DFT results

| crystal | symmetry | theory | net magnetic moment [μB per atom] |
|---|---|---|---|
| VW23Rh48 | Pm | r2SCAN | 0.00 |
| LiV2O5 | Pmn21 | r²SCAN+U | 0.00 |
| Zn7BeTi8N16 | P1 | r²SCANh | 0.00 |
| MgHf2N3 | Pnma | r2SCAN | 0.00 |